DFT results

Calculations on EtCp* + O* → cyclo[C(CHCH3)CHCHCHCH]* + OH* on Rh(111) with RPBE//rev-vdW-DF2 (remark: not checked against measurements) yield a reaction energy (each species adsorbed separately) of 0.03 eV.
With rev-vdW-DF2, we obtain for CoI2* → CoI* + I* on Co(0001) (remark: this method puts whole depositions too far uphill) a reaction energy (each species adsorbed separately) of 0.04 eV.